At the DFT (r2SCAN) level, hexagonal Ga₂Gd (P6/mmm) shows an energy lowering from the most stable collinear to a non-collinear spin structure of 0.0 meV per magnetic atom, a non-collinear energy gain ΔE at fixed cell and atomic positions of 0.0 meV per magnetic atom, a stabilisation energy of non-coplanar magnetic order with respect to the lowest-energy planar or collinear order of 0.0 meV per magnetic atom, an energy gain of the lowest magnetic state found (collinear or noncollinear) over the trial's own order of 0.0 meV per magnetic atom, a resultant moment per magnetic site with spin orientations relaxed of 0.00 μB and a magnetization allowing for noncollinear spins of 0.00 T.